| Formula | Symmetry | System | Theory | Remark | Result | experimental value |
|---|---|---|---|---|---|---|
| Si2CGe | Pmm2 | neutral Si vacancy (next to 4 Ge), 32-atom cell, from the pure elements | GGA-PBEsol | doubtful | E<sub>f</sub> 0.08 eV | - |
| In<sub>3</sub>Al<sub>2</sub>P<sub>2</sub>As<sub>3</sub> | Cm, no. 8 | - | GGA-PBEsol | without LO-TO splitting | top zone-centre optical mode 412 cm⁻¹ | - |
| SnSiGe<sub>2</sub> | P3m1, no. 156 | - | WC | - | density of states within about 0.2 eV of the Fermi energy 0.071 states/eV per atom | - |
| Ta<sub>2</sub>MoSi<sub>6</sub> | C222, no. 21 | - | r2SCAN+rVV10 | - | density of states within about 0.2 eV of the Fermi energy 0.284 states/eV per atom | - |
| C (111) | Fd-3m, no. 227 | slab thickness 10.3 Å, H-passivated | LDA (VWN) | - | computed minimum vertical band gap 2.910 eV | bulk C (diamond, Fd-3m): smallest direct gap 7.3 eV (298 K) |
| BiSbP2O10 | P-1 | - | GGA-PBE | - | atomic volume 13.6 A^3/atom | - |
| ilmenite-type LiNbO3 | R-3 | (10-11) surface, 4.3 Å film | GGA-PBE | - | computed E<sub>gap</sub> 3.22 eV | bulk LiNbO3 (R3c): band gap 4.0 eV (approximate) |
| CdInGaSe<sub>4</sub> | I-4, no. 82 | - | GGA-PBE | - | density ρ 5.125 g/cm³; mean distance to the closest neighbouring atom 2.516 Å; unit-cell edge length a 5.858 Å; lattice constant c 11.57 Å; average distance d<sub>avg</sub> from Ga to the 4 nearest atoms 2.456 Å; average distance d<sub>avg</sub> from In to the 4 nearest atoms 2.641 Å | - |
| Ti<sub>2</sub>S<sub>3</sub>Se | Cm, no. 8 | free-standing 2D crystal, number of layers: 3 | PBE+D3(BJ) | doubtful | VBM depth below vacuum 6.01 eV | - |
| Al<sub>6</sub>As<sub>3</sub>SbP<sub>2</sub> (010) | Cm, no. 8 | 12.1 Å slab | GGA-PBE | - | conduction band minimum below the vacuum level 4.24 eV | - |
| WMo<sub>3</sub>N<sub>4</sub> | P-3m1, no. 164 | neutral Mo vacancy (VMo) (site 1 of 2), 32-atom cell, μ<sub>i</sub> = μ<sub>i</sub>(pure element) | GGA-PBE | - | E<sub>f</sub> 0.66 eV | - |
| PdPtCl4 | Pc | sheet, 1 layer | LDA | doubtful: it includes the strain energy of another functional's geometry | cleaving energy 0.37 J m⁻² | - |